{"compound": "MgZn4Se3Te2", "space_group": "Cm", "system": "As substitutional on Se (As(Se)) (next to 4 Zn), As doping level: 16.7%", "method": "r2SCAN+D4", "calculated widest gap near the Fermi level [eV]": 1.774, "calculated gap between filled and empty levels [eV]": 0.000}
{"compound": "Si2GeSn", "space_group": "R3m", "system": "Sb substitutional on Sn (Sb(Sn)), 1 in every 7 substituted", "method": "GGA-PBEsol", "lattice constant a [Å]": 4.066, "lattice constant c [Å]": 20.06, "mean distance from the doped site to its 4 nearest neighbours [Å]": 2.607, "change in volume per atom [%]": -0.075}
{"compound": "HfGeSi4N8", "space_group": "P1", "method": "PET-OMat-S (machine-learned potential)", "formation energy [eV/atom]": -0.9}
{"compound": "InAlPAs", "space_group": "Cc", "system": "(010) slab, thickness t = 4.1 Å", "method": "GGA-PBEsol", "electron affinity [eV]": 3.7}
{"compound": "In2Al3As5", "space_group": "R3m", "system": "(11-20) slab, thickness t = 8.3 Å", "method": "GGA-PBE", "calculated smallest direct gap [eV]": 1.484}
{"compound": "wurtzite cadmium(II) telluride", "system": "(10-10) slab, thickness t = 4.0 Å", "method": "PW91", "remark": "doubtful: it includes the strain energy of another functional's geometry", "surface energy [J/m2]": 0.2}
{"compound": "KInS2", "space_group": "R-3m", "system": "(11-20) slab, thickness t = 7.8 Å", "method": "r2SCAN+rVV10", "ionization energy [eV]": 5.5}
{"compound": "GeSi7", "space_group": "R3m", "system": "Sb substituting for Ge, 1 in 4", "method": "r2SCAN meta-GGA", "calculated widest gap near the Fermi level [eV]": 0.656, "calculated gap between filled and empty levels [eV]": 0.000}